{"formula": "As₄BaGe₂Sr₃", "sg": "P2₁", "xc": "HSEsol", "remark": "doubtful: it includes the strain energy of another functional's geometry", "enthalpy of mixing ΔH_mix from the P21/c end members Ba₂GeAs₂ and Sr₂GeAs₂ [meV atom⁻¹]": 4.414}